[DFT-r2SCAN] amorphous Ga-Zn-O with Ga:Zn = 5:1, O atom (bonded to 3 Ga; 2.87 Å from the defect) at an O vacancy holding one H (charge -1; as H on metal; the missing O was bonded to 2 Ga and 2 Zn; nearest metals Zn at 1.6 Å, Ga at 1.8 Å, Ga at 2.1 Å, Zn at 2.2 Å and Ga at 3.2 Å) (remark: not checked against measurements; a learned potential made the glass; metals trap two of the electrons; without the cell's charged background, about 0.2 eV higher per unit of positive charge; with the core hole its sign may differ): initial-state O 1s core-level binding energy shift relative to the O average in the defect-free film = 0.55 eV, O 1s BE shift (initial state only, same atom, defective minus pristine) = 0.08 eV
[r2SCAN-D4/SMD//B3LYP-D4] Si-Si bond cleavage in Si(SiH₃)F₂-SiH₃ (a cluster model of silicon) by HF₂⁻ in aqueous solution, microsolvated by 6 extra waters, 1 mol/L etchant, associative route (remark: this method missed its lab check; in ωB97M-V/SMD it lies below a neighboring minimum, so is no barrier from that side): Gibbs free energy change at 25 °C from the separated reactants to transition state 4 (in which 2 H transfers occur) = 19.0 kJ/mol
[HISS] a regular As-As bond near the interface of Al2O3 on As-terminated GaAs(001), 1.5 Å into the GaAs from interface 2, the lower As-terminated (001) face of GaAs against Al2O3, total charge 0, reaction: As-As + H2O → As-OH + H-As (remark: one path at one site in one model; the molecule starts bonded to another atom; may include a change elsewhere in the stack; not checked against measurements): formation energy of the initial state from the neutral site and gas-phase H₂O = -1.22 eV
[r2SCAN ΔSCF on r2SCAN+rVV10 geometries] HfO₂(-111) (monoclinic, hydroxylated, 2.3 terminal OH nm⁻² + 2.3 bridging OH nm⁻²), Ti atom (bonded to 4 I, and to O of the surface) of intact adsorbed TiI4, coverage = 0.76/nm2 (remark: its lab check passed, but had no case like this; its calibration, in a metal, may not carry over; a bond of the surface opens; less sure, as electrons probably drifted into a level that the hole pulls down; less sure for a transition metal in a compound): Ti 2p3/2 BE (vs. E_vac of the adsorbate-free surface, one-point calibration to experiment) = 462.21 eV
[LAK on r2SCAN geometries] non-crystalline In–Ga–Zn oxide with [In]:[Ga]:[Zn] = 3:1:1, O atom (bonded to 2 In, 1 Ga and 1 Zn; 3.09 Å from the defect) at interstitial H (charge -1; as a hydroxyl; nearest metals Zn at 2.6 Å, In at 2.9 Å, In at 2.9 Å, Ga at 3.0 Å and In at 3.1 Å) (remark: such values missed their lab check; a learned potential made the glass; it may ionize in a larger cell; metals trap two of the electrons, and in HSE06 such forms are almost never as stable as charge +1): ¹⁷O quadrupolar coupling constant C_Q = 2.79 MHz
[rev-vdW-DF2] the reaction HCOOH* → HCO* + OH* on Ru(0001) precovered with 2.9 CH2CHCH2 per nm², 1.02 nm² cell (remark: this method missed its lab check on clean surfaces' barriers; an adsorbed state may be short-lived): reverse barrier height, Eb,rev, from products at infinite separation on the surface = 0.76 eV
[r2SCAN on HSE06 geometries] alpha-aluminum oxide [R-3c], Cl_O–Si_Al, charge -1, spin 1/2, about C1 symmetry, nucleus: Al with 6 O at 1.87 to 2.21 Å, 2.48 Å from the atom with the most spin: ²⁷Al nuclear quadrupole coupling constant (NQCC) = 0.93 MHz, ∫(ρ↑ − ρ↓) dV over the atom's Voronoi cell = 0.046 electrons
[RPBE] diffusion of the interstitial N along the coincidence interface of IrAl(110) with O-terminated α-quartz SiO2(0001), commensurate 10:6 interface supercell, rotated 0°, SiO₂ strained 1.4%/-0.6% (remark: the same calculation in r2SCAN missed its lab check; an idealized interface): migration barrier along [001] = 2.08 eV, migration barrier along [1-10] = 1.86 eV, lowest-direction migration energy relative to bulk = 1.42 eV, migration barrier in the easiest direction minus the bulk's, plus the segregation energy = -1.61 eV
[TASK] Si dangling bond (backed by two N and one O) with Al in place of the Si near the interface of SiO2 on Si3N4, 0.7 Å deep in a-Si₃N₄, measured from interface 2 (remark: one site in one model; includes a wider rearrangement of the stack; the same calculation in HSE06 missed its lab check): defect level (0/-1) above EV of a-Si₃N₄ = 3.48 eV
[DD-PBE0 on HSE06 geometries] ordered Hf₀.₅Zr₀.₅O₂ [Pc], W_Hf–Vac_Zr, polar orthorhombic phase, Hf and Zr in alternate (001) planes, charge -1, spin 1/2, about C1 symmetry, nucleus: Hf with 7 O at 2.01 to 2.29 Å, 4.18 Å from the atom with the most spin (remark: this charge is never the stable one): ∫(ρ↑ − ρ↓) dV over the atom's Voronoi cell = 0.007 electrons
[r2SCAN+rVV10] Ru_3 on H-terminated Ge(100)-(2×1), one H per dimer atom, best structure found, including reacted configurations (remark: it reacts with the surface, and a lower structure may well be missing): overall charge state of the cluster from Bader charge analysis = -0.85 e, cluster adhesion energy referenced to the unrelaxed gas-phase cluster in its supported shape (positive means bound) = 12.17 eV
[DFT-HSE06] interstitial H near the Si(111)/SiO₂ interface, 0.1 Å from interface 1 in a-SiO₂, bonded to 2 Si for q = +1 and to 1 Si for q = -1 (remark: one site in one model): spin-only total magnetic moment of the supercell, charge state -1 = 0.00 μ_B, H–Si bond length, the shortest bond of the H atom, in charge state -1 = 1.491 Å, IAO charge of the H atom, charge state -1 = -0.12 e
[CCSD(T) with measured sublimation enthalpies and rev-vdW-DF2's formation energy of the solid] reaction MoI₄(gas) + 6 Si₂Cl₆(gas) ⟶ MoSi₂(solid) + 6 SiCl₄(gas) + 4 SiCl₃I(gas): reaction enthalpy at 298 K = -4.93 eV
[DFT-HSE06] vacancy on the Si sublattice near the nitrided SiO₂/4H-SiC interface on the polar faces, 3.8 Å into the 4H-SiC from interface 2, the C face, (000-1), of 4H-SiC against nitrided SiO2, at a site bonded to 4 C (remark: one site in one model; the defect moves or rebonds away from this site): spin-only total magnetic moment of the supercell, charge state 0 = 2 μ_B, shortest C-C distance across the vacancy in charge state 0 = 1.57 Å, Hirshfeld spin moment of the C atom carrying the most spin, charge state 0 = 0.49 μ_B
[DD-PBE0 on HSE06 geometries] zinc-blende GaAs [F-43m], interstitial W, charge +2, spin 1, about C3v symmetry, nucleus: Ga with 4 As at 2.44 to 2.50 Å, 4.69 Å from the atom with the most spin, mean of 3 alike (remark: the isotropic part lacks core polarization): Fermi contact term for ⁶⁹Ga = -7.45 MHz, axial hyperfine coupling constant b of ⁶⁹Ga (with A∥ = a + 2b) = -0.37 MHz
[HSE06 on r2SCAN geometries] non-crystalline In–Ga–Zn oxide with [In]:[Ga]:[Zn] = 2:3:1, Ga atom (bonded to 4 O; 3.50 Å from the defect) at interstitial H (charge +1; as a hydroxyl; nearest metals Ga at 2.4 Å, Ga at 2.5 Å, In at 2.7 Å, Ga at 2.9 Å and Ga at 3.0 Å) (remark: such values missed their lab check; a learned potential made the glass): gallium-71 quadrupolar coupling C_Q = 8.9 MHz
[DFT-r2SCAN] Pd₂Al₃ [P-3m1], D513, (10-11) plane sheared toward [-12-10], other stresses relaxed (remark: not checked against measurements; the indices depend on the axes' setting, which may be turned 180° about c from the usual one; approximate; only a few wavevectors were tested): critical true stress σc (elastic instability occurs first) = 13.6 GPa, critical engineering shear strain γc for the first lattice instability = 22.5 %
[HSE06 on r2SCAN geometries] amorphous Ga-Zn-O with Ga:Zn = 2:1, O atom (bonded to 3 Ga; 3.65 Å from the defect) at interstitial H (charge -1; as a hydroxyl; nearest metals Ga at 2.4 Å, Zn at 2.6 Å, Zn at 2.7 Å, Zn at 3.1 Å and Ga at 3.2 Å) (remark: such values missed their lab check; a learned potential made the glass; metals trap two of the electrons): ¹⁷O quadrupolar coupling constant C_Q = 5.03 MHz
[r2SCAN+rVV10 on rescaled rev-vdW-DF2 geometries] substitutional Nb at the Ni site 0.1 Å below the Ni/Si-terminated NiSi(010) surface, c > a > b cell setting (remark: the same calculation in rev-vdW-DF2 missed its lab check on pure metals): formation energy of substitutional Nb on the Ni site, referenced to solid Nb and ferromagnetic solid Ni = 0.72 eV, E_seg (vs. equivalent site 5.0 Å deep, negative when this site is preferred) = -1.40 eV
[HSE06 ΔSCF on r2SCAN geometries] Ga₂O₃ (amorphous), Ga atom (with a share of the trapped electrons; neighbours O at 1.90, 1.94 and 1.96 Å; nearest metal Ga at 2.45 Å; 2.54 Å from the defect) at interstitial H (charge -1; as a hydroxyl; nearest metals Ga at 2.4 Å, Ga at 2.5 Å, Ga at 2.7 Å, Ga at 2.9 Å and Ga at 3.2 Å) (remark: not checked against measurements; a learned potential made the glass; metals trap two of the electrons; includes a lasting rearrangement of the glass; without the cell's charged background, about 0.2 eV higher per unit of positive charge): ΔBE(Ga 2p) relative to the Ga mean in the defect-free film = -0.48 eV
[PBEsol on HSE06 geometries] periclase (magnesium oxide), Zr_Mg center, charge 0, spin 1, about D4h symmetry, nucleus: O with 5 Mg at 2.02 to 2.14 Å and 1 Zr at 2.21 Å, 2.21 Å from the atom with the most spin, mean of 4 alike (remark: a mean over unlike nuclei or directions): ¹⁷O Fermi contact term = -3.40 MHz, electron–nuclear dipolar coupling constant T for ¹⁷O (A∥ = A_iso + 2T) = -3.16 MHz, CQ(¹⁷O) = -0.97 MHz, ∫(ρ↑ − ρ↓) dV over the atom's Voronoi cell = 0.062 electrons
[HSE06 ΔSCF on r2SCAN+rVV10 geometries] clean GaN(10-10) surface, F atom (bonded to Xe) of intact adsorbed XeF2, coverage = 1.01/nm2 (remark: its lab check passed, but had no case like this; at best metastable, as a reacted form is lower; less sure, as electrons probably drifted into a level that the hole pulls down): F 1s BE (vs. E_vac of the adsorbate-free surface, one-point calibration to experiment) = 688.59 eV
[DFT-r2SCAN] non-crystalline In–Ga–Zn oxide with [In]:[Ga]:[Zn] = 4:1:1, O atom (bonded to 4 In; 3.61 Å from the defect) at an O vacancy holding one H (charge -1; as H on metal; the missing O was bonded to 4 In; nearest metals In at 1.6 Å, In at 2.0 Å, In at 2.3 Å, In at 2.7 Å and In at 3.8 Å) (remark: not checked against measurements; a learned potential made the glass; it may ionize in a larger cell; metals trap two of the electrons, and in HSE06 such forms are almost never as stable as charge +1; without the cell's charged background, about 0.2 eV higher per unit of positive charge; with the core hole its sign may differ): initial-state O 1s core-level binding energy shift relative to the O average in the defect-free film = 0.03 eV, O 1s BE shift (initial state only, same atom, defective minus pristine) = -0.18 eV
[LC-ωPBE-D3(BJ)/SMD//B3LYP-D4] rupture of the Si–N linkage upon HF₂⁻ attack on SiF₃–N(SiH₃)₂ (a molecular model of silicon nitride) in aqueous media, 4 added explicit waters, c(etchant) = 1 mol/L, associative path instead of the lowest path located (remark: this method missed its lab check; ωB97M-V's Si-N barriers are far below those from measured etch rates): effective activation Gibbs energy at 25 °C (maximum rise above the lowest preceding minimum, reactants included) = 36.7 kJ/mol